Ge5Si2 in R3m, rhombohedral, under an applied pressure of 1.5 GPa; r2SCAN; mean electron effective mass 0.25 m_e
LuGaH4F2 in I4/mmm, tetragonal; PBEsol; mean electron effective mass 0.33 m_e
HgZn7S7Se in P3m1, trigonal; PBEsol (remark: doubtful: the gap is so narrow that the bands may be inverted); mean electron effective mass 0.10 m_e
HfTiS4 in I-4, tetragonal; LDA+SOC; mean electron effective mass 1.23 m_e
calcium indate in I4/mmm, tetragonal; SCAN; mean electron effective mass 0.22 m_e
AsS2 in C2/m, monoclinic; optPBE-vdW; mean electron effective mass 0.38 m_e
C24H20Si in P-42_1c, tetragonal, ε_biax = +1% in the (110) plane, all other strains zero; r²SCAN+D3(BJ); mean electron effective mass 1.94 m_e
C6H18SSi2 in C2/c, monoclinic, under an applied pressure of 4 GPa; r²SCAN+D3(BJ); mean electron effective mass 0.72 m_e
BaScAgSe3 in P2_1/m, monoclinic; PBEsol; mean electron effective mass 0.49 m_e
fcc Ar in Fm-3m, at 3 GPa; vdW-DF3-opt2; mean electron effective mass 0.48 m_e; vs experiment: Ar (solid, Fm-3m) at ambient pressure: electron mass = 0.45 m_e (from Wannier series of CH3I impurity, impurity exciton spectra)
LiHg2GaTe4 in I-4; TASK; mean electron effective mass 0.14 m_e
SnSi3O8 in C2, monoclinic; N12; mean electron effective mass 1.00 m_e
SbInSeTe2 in R3m, rhombohedral; r²SCAN+D3(BJ) (remark: doubtful); mean electron effective mass 0.22 m_e
ScGaAl2N4 in C2/m, monoclinic; PBEsol; mean electron effective mass 0.48 m_e
hexagonal yttrium oxide in P-3m1, trigonal, -3% [11-20] uniaxial strain, lateral dimensions fixed; HSE06; mean electron effective mass 0.76 m_e
C2H6Cl5SeTa in Cmc21, +1% biaxial strain in the (001) plane; r²SCAN+D3(BJ) (remark: doubtful); mean electron effective mass 5.11 m_e
In2Al2STe3 in P3m1; HLE17; mean electron effective mass 0.25 m_e
Li2AgF3 in P-3m1, at 1.5 GPa; AM05; mean electron effective mass 1.04 m_e
Pd2TeSeO6 in Cm, +1% uniaxial strain along [010]; mBEEF; mean electron effective mass 0.96 m_e
alpha-PbO in P4/nmm, -1% uniaxial strain along [100]; LDA; mean electron effective mass 0.30 m_e
CaAlCl5 in C2/c, monoclinic, keeping the CaTiCl5 lattice; r2SCAN; mean electron effective mass 0.56 m_e
Ca2ZrSnO6 in Pm; r2SCAN; mean electron effective mass 0.37 m_e
PbGe2Cl6 in C2/m, monoclinic; PBEsol; mean electron effective mass 0.50 m_e
Mg4Zn3CdSe8 in C2, monoclinic; LDA; mean electron effective mass 0.14 m_e